Q: What does optB88-vdW//rev-vdW-DF2 give for the reaction Rh(acac)(CO)2* → Rh(CH3C(O)CHC(CH2)O)(CO)2* + H* on Rh(211) precovered with 5.6 Al per nm² (1.78 nm² cell, acac: acetylacetonate) (remark: the same calculation in rev-vdW-DF2 missed its lab check on clean surfaces' barriers)?
A: The ETS − E(gas-phase reactant) is -4.29 eV.

Task: estimate the HSE06 result for C_Si near the 4H-SiC(11̄00)/SiO₂ interface (4H-SiC, 1.3 Å in from interface 2, bonding 3 C + 1 O) (remark: one site in one model; one charge is only metastable; includes a wider rearrangement of the stack; its rebonding leaves an atom further out short of a bond; this method missed its lab check).
Answer: thermodynamic charge-state transition energy (+2/+1) measured from the valence band top of 4H-SiC -1.03 eV, +2/+1 defect level measured down from the conduction-band bottom of 4H-SiC 4.17 eV, (+2/+1) charge transition level above the a-SiO₂ VBM 1.46 eV and (+2/+1) charge transition level below the CBM of amorphous SiO₂ 6.01 eV

Task: estimate the LAK ΔSCF on r2SCAN geometries result for an O atom (of a hydroxyl; neighbours In at 2.26 Å (which has 6 O), In at 2.30 Å (5 O), In at 2.33 Å (6 O); H at 1.007 Å; 1.01 Å from the defect) at interstitial H (charge +1; as a hydroxyl; nearest metals In at 2.6 Å, In at 2.7 Å, In at 2.8 Å, In at 2.9 Å and In at 3.0 Å) in amorphous oxide of In and Zn in the atomic ratio 5:1 (remark: a learned potential made the glass; without the cell's charged background, about 0.2 eV higher per unit of positive charge).
Answer: O 1s binding energy relative to the average for oxygen in the defect-free film 1.38 eV

Task: estimate the binary-encounter-Bethe (BEB) theory on G0W0 levels//ωB97X-D3(BJ) result for gaseous MoCp2(OMe) (name: bis(cyclopentadienyl)(methoxo)molybdenum) (remark: not checked against measurements).
Answer: maximum total ionisation cross section by electron impact 37.0 Å² and electron impact energy at maximum σ_ion 70 eV